Computed values

Q: What does PBEsol give for the (001) surface of CrRu3 (Pmmn) (13.8 Å film)?
A: The calculated bandgap is 0.00 eV.